Computed values

[DFT (PBEsol)] AgCuGa2O4 [P-6m2], -2.4% biaxial strain in the (0001) plane: total energy per atom referenced to zero strain = 12.86 meV/atom, average in-plane normal stress (+ tensile, − compressive) = -7.885 GPa
[DFT (PBEsol)] BaMgTe2 [R-3m]: electron effective mass m* = 0.37 m₀